DFT results

Sn2Si2CGe3 in Amm2; DFT-LDA; lowest optical phonon at the zone centre (negative if imaginary) 48.43 cm⁻¹
HgMg$_{3}$Te$_{4}$ in Amm2, #38, uniaxial [001] strain of +1%; DFT (PBEsol); lowest optical phonon at the zone centre (negative if imaginary) 23.10 cm⁻¹